DFT results

Cu (Fm-3m), Ag impurity on the (111) surface, unreconstructed, with the A step (close-packed, with a square microfacet), on the vicinal (557) surface with terraces 12.4 Å wide, one Ag per 7.6 Å of step, with Ag in place of a top-layer Cu atom in the terrace's middle by DFT (PBEsol) (remark: converged only to about 0.04 eV) → change in work function (Φ − Φ<sub>clean</sub>) 0.03 eV
Ni (Fm-3m), Ag impurity on the (111) surface, unreconstructed, with the B step (close-packed, with a triangular microfacet), on the vicinal (332) surface with terraces 11.3 Å wide, one Ag per 7.3 Å of step, with Ag as an adatom on the terrace, in an fcc hollow by DFT (PBEsol) (remark: converged only to about 0.04 eV) → change in work function (Φ − Φ<sub>clean</sub>) -0.56 eV
Ru (P6<sub>3</sub>/mmc), Al impurity on the (0001) surface, unreconstructed, with the A step (close-packed, with a square microfacet), on the vicinal (01-19) surface with terraces 10.5 Å wide on average, between A and B steps in turn, one Al per 8.1 Å of step, with Al in place of a step-edge Ru atom by DFT (PBEsol) (remark: converged only to about 0.04 eV) → change in work function (Φ − Φ<sub>clean</sub>) -0.01 eV
Mo (Im-3m), Ru impurity on the (110) surface, unreconstructed, with the step along [1-11], on the vicinal (5 4 -1) surface with terraces 11.5 Å wide, one Ru per 8.1 Å of step, with Ru in place of a top-layer Mo atom in the terrace's middle by DFT (PBEsol) (remark: converged only to about 0.04 eV) → change in work function (Φ − Φ<sub>clean</sub>) 0.00 eV